DFT results

Task: estimate the DFT-PBEsol result for Ca₇Sb₃O₂ (space group I4/mmm, #139) (at the lattice parameters of Ca₇Bi₃O₂).
Answer: K0 43 GPa